Simulation summary

## bare Cu(100) slab, reaction HfCp(NMe2)3 → Hf(NMe2)3* + C5H5* (HfCp(NMe2)3 = (cyclopentadienyl)tris(dimethylamido)hafnium), supercell area 1.01 nm², p_gas = 10 Pa
transition-state theory on optB88-vdW//r²SCAN+rVV10 results
remark: r2SCAN+rVV10 missed its lab check on sticking probabilities; a higher saddle may lie on the way; with estimated vibrations
log10(k_rev/s⁻¹) at 250 °C: 0.9

## bare (100) face of TiN, reaction MoCl5 → MoCl4* + Cl* at a full inhibitor layer of phenylphosphonic acid (bound by PhPO3H2 → PC6H6O3* + ½ H2; 4.5 per nm²), less one molecule per cell,, supercell area 1.78 nm², p_gas = 10 Pa
transition-state theory on rev-vdW-DF2//r²SCAN+rVV10 results
remark: not checked against measurements; a product has no bond to the surface, and might desorb; each molecule is taken to wait as the bound ion; from a constrained structure, not a true saddle; the top may be a constrained point on the way into the layer; with estimated vibrations
log10(k_rev/s⁻¹) at 400 °C: 6.5

## bare W(110) slab, reaction HfCl4 → HfCl3* + Cl* at a full inhibitor layer of CF3C2H4SH (bound by CF3C2H4SH → C3H4SF3* + ½ H2; 6.1 per nm²), supercell area 1.48 nm², p_gas = 10 Pa
transition-state theory on optB88-vdW//r²SCAN+rVV10 results
remark: not checked against measurements; a higher saddle may lie on the way; a product has no bond to the surface, and might desorb; an inhibitor lifts off the surface, over an unknown barrier; from a constrained structure, not a true saddle; includes a rearrangement of the surface; the inhibitors move aside, over an unknown barrier; the top may be a constrained point on the way into the layer; with estimated vibrations
log10(k_rev/s⁻¹) at 250 °C: -11.5

## methylated a-SiO2 (SiOCH model) with 2.8 Si-CH3 and 1.4 OH per nm², reaction O-H* + Co(iPr-amd)2 → O-Co(iPr-amd)* + HiPr-amd (Co(iPr-amd)2 = bis(N,N'-diisopropylacetamidinato)cobalt) at a full inhibitor layer of (dimethylamino)trimethylsilane (bound by SiMe3(NMe2) + H* → SiC3H9* + C2H7N; 0.7 per nm²), supercell area 1.45 nm², p_gas = 10 Pa
transition-state theory on optB88-vdW//r²SCAN+rVV10 results
remark: not checked against measurements; from a constrained structure, not a true saddle; its electronic state is in doubt; one patch of a glass that a learned potential made; the slab may have a lower form; with estimated vibrations
log10(k_rev/s⁻¹) at 250 °C: 8.4

## Si(100)-(2×1), with one H on each dimer atom, carrying the product of Si-H* + Ru(dmpd)2 → Si-Ru(dmpd)* + Hdmpd (with further changes of bonds), reaction RuH(dmpd)* + H2 → RuH2* + Hdmpd, supercell area 1.18 nm², p_gas = 10 Pa
transition-state theory on HSE06-D3(BJ)//r²SCAN+rVV10 results
remark: not checked against measurements; a higher saddle may lie on the way; other bonds change too; the precursor's own reaction is doubtful
log10(k_rev/s⁻¹) at 250 °C: 5.3

## bare Mo(110) slab, reaction C2H5S* → C2H5* + S* at a full inhibitor layer of ethanethiol (bound by EtSH → C2H5S* + ½ H2; 5.9 per nm²), supercell area of 1.54 nm²
transition-state theory on optB88-vdW//r²SCAN+rVV10 results
remark: r2SCAN+rVV10 missed its lab check on layers' densities and losses; the products may lie far above their lowest places; with estimated vibrations
log10(k_rev/s⁻¹) at 250 °C: 8.7

## bare Ru(0001), reaction Ru(acac)2(CO)2 → Ru(acac)2(CO)* + CO* (Ru(acac)2(CO)2 = bis(acetylacetonato)dicarbonylruthenium) at a full inhibitor layer of acetylacetone (enol) (bound by Hacac → C5H7O2* + ½ H2; 2.5 per nm²), 1.57 nm² cell, gas at 10 Pa
transition-state theory on optB88-vdW//r²SCAN+rVV10 results
remark: not checked against measurements; a higher saddle may lie on the way; from a constrained structure, not a true saddle; other bonds change too; with estimated vibrations
log10(k_rev/s⁻¹) at 250 °C: 11.4

## a-HfO2 with an OH site density of 6.7 sites/nm², reaction O-H* + Hf(OiPr)4 → O-Hf(OiPr)3* + iPrOH (Hf(OiPr)4 = tetraisopropoxohafnium) at a full inhibitor layer of bis(dimethylamino)dimethylsilane (bound by SiMe2(NMe2)2 + H* → SiC4H12N* + C2H7N; 1.7 per nm²), less one molecule per cell,, supercell area 1.19 nm², p_gas = 10 Pa
transition-state theory on HSE06-D3(BJ)//r²SCAN+rVV10 results
remark: not checked against measurements; one patch of a glass that a learned potential made; with estimated vibrations
log10(k_rev/s⁻¹) at 250 °C: 7.6
activation energy from the local Arrhenius slope for gaseous product desorption at 250 °C: 0.58 eV
lg(k_des/s⁻¹) for gaseous product desorption, T = 250 °C: 11.8
log10 of the reaction probability per surface collision at 250 °C: 0.0

## bare Pt(111) slab, reaction [C4H9S]* + MoCl5 → Cl* + [C4H9S]MoCl4 at a full inhibitor layer of butanethiol (bound by BuSH → C4H9S* + ½ H2; 5.4 per nm²), supercell area 1.67 nm², p_gas = 10 Pa
transition-state theory on optB88-vdW//r²SCAN+rVV10 results
remark: not checked against measurements; a lower path may exist; each molecule is taken to wait as the bound ion; from a constrained structure, not a true saddle; its electronic state is in doubt; the top may be a constrained point on the way into the layer; with estimated vibrations
log10(k_rev/s⁻¹) at 400 °C: -2.7